DFT results

With r2SCAN+rVV10, we obtain for hexafluoroacetylacetone (enol) adsorbed on bare Ir(111) (coverage 0.98 per nm², intact) a shortest bond from adsorbate O to surface Ir of 2.04 Å, a shortest bond from adsorbate C to surface Ir of 2.12 Å, a largest change in C-O bond length on adsorption of 0.158 Å, a largest change in C-C bond length on adsorption of 0.076 Å and a largest change in C-F bond length on adsorption of 0.014 Å.